Computed values

| Compound | Symmetry | System | Functional | Remark | Result | lab value |
|---|---|---|---|---|---|---|
| rock-salt NaBr | Fm-3m | (001) surface, 12.1 Å film | HSE06@PBE | - | calculated E_g 5.28 eV | bulk NaBr (rock-salt, Fm-3m): band gap = 7.5 eV (approximate) |
| alpha-Al2O3 | R-3c | P substituting for O, 1 in 24 | MACE-MPA-0 (machine-learned potential) | - | ΔE_sub 10.62 eV | - |
| ordered InGa₀.₅Al₀.₅O₃ | P-6m2, No. 187 | neutral Al-on-In antisite defect, 30-atom cell | HSE06 | - | calculated widest DOS gap near the Fermi level E_F 3.439 eV; calculated occupied-unoccupied gap 3.439 eV | - |
| w-BN | P63mc | under -0.75% of biaxial strain in the (0001) plane | PBE | - | calculated widest DOS gap near the Fermi level E_F 5.113 eV; calculated occupied-unoccupied gap 5.113 eV | unstrained BN (hexagonal (h-BN), P63/mmc): band gap = 5.8 eV (reflection) |
| Ba₂TaSnO₆ | Fm-3m, No. 225 | - | PBE | - | DOS near E_F (about ±0.4 eV) 0.173 states/eV per atom; maximum zone-centre vibrational frequency of the computational cell 730.5 1/cm | - |
| ordered Hf₀.₅Zr₀.₅Se₂ | C2/m, No. 12 | 2D form, 3 layers | PBE+D3(BJ) | - | ionization energy 5.45 eV | - |
| ordered CdTe₀.₇₅Se₀.₂₅ | Pm-3m, No. 221 | - | PET-OMat-S (machine-learned potential) | - | ΔE_f -0.31 eV per atom | - |
| ordered Ga₀.₅Al₀.₅N(11-20) slab | P3m1, No. 156 | 7.9 Å film | PBE+D3(BJ) | - | ionization energy 5.67 eV | - |
| GeSi7 | P-43m | neutral Si vacancy (next to 1 Ge and 3 Si), 32-atom cell | PBE | doubtful: the moment doesn't fit the electron count, so bands are partly filled on this k-mesh | total spin magnetic moment of the cell 0.518 Bohr magnetons; largest local magnetic moment (spin contribution) 0.044 Bohr magnetons | - |
| In₃AlGaN₂Sb₃(010) slab | Cm, No. 8 | 6.0 Å film | PBE | - | ionization energy 4.60 eV | - |
| rock salt ZrN(110) slab | - | 6.4 Å film | MACE-MPA-0 (machine-learned potential) | - | surface formation energy 2.39 J m-2 | - |
| ordered In₀.₄Ga₀.₂Al₀.₄Sb | Cm, No. 8 | neutral In-on-Sb antisite defect (next to 3 Al and 1 In), 30-atom cell, from the pure elements | SevenNet-l3i5 (machine-learned potential) | - | formation enthalpy 1.14 eV | - |
| ScTaO₄(110) slab | I4₁md, No. 109 | 7.1 Å film | PBE | - | ionization energy 7.69 eV | - |
| ordered Pt₃Si₀.₅Ge₁.₅ | C2/m, No. 12 | - | PBEsol | - | ΔE_f -0.51 eV per atom | - |
| VSi₂ | - | (0001)-oriented film, about 10 Å thick, with Mo for the outermost V | LDA | doubtful | calculated E_g 0.00 eV | - |
| Ga₃As₂Sb(100) slab | C2, No. 5 | 6.2 Å film | PW91 | doubtful: it includes the strain energy of another functional's geometry | surface formation energy 0.54 J m-2 | - |
| Pb₂ZnO₃ | P4mm, No. 99 | In incorporated on the Pb sublattice (site 3 of 4), 12.5% In | LDA | - | total spin magnetic moment of the cell 0.918 Bohr magnetons; largest local magnetic moment (spin contribution) 0.382 Bohr magnetons | - |
| Ti | Fm-3m | neutral H interstitial, 36-atom cell | r2SCAN | - | DOS near E_F (about ±0.4 eV) 1.503 states/eV per atom | - |
| BiSbS₃ | P2₁/m, No. 11 | 2D form, 1 layer | PBE+D3(BJ) | - | conduction band minimum below the vacuum level 5.12 eV | - |
| β-Y₂Si₂O₇(110) slab | - | 10.7 Å film | PBE0@PBE | - | ionization energy 8.04 eV | - |
| ZrNb₂CN₂ | C2/m, No. 12 | Hf incorporated on the Zr sublattice, 1 in 5 | LDA | - | DOS near E_F (about ±0.4 eV) 0.377 states/eV per atom | - |
| Ga₂AlAs₂Sb | Imm2, No. 44 | - | LAK | doubtful: it includes the strain energy of another functional's geometry | ΔE_f -0.38 eV per atom | - |
| Cu₂Al₃ | P-3m1, No. 164 | - | rVV10 | - | DOS near E_F (about ±0.4 eV) 0.275 states/eV per atom | - |
| WMoSi4 | - | (100) film, about 8 Å thick ({001} on the underlying tetragonal axes) | LDA+SOC | - | DOS near E_F (about ±0.2 eV) 0.548 states/eV per atom | - |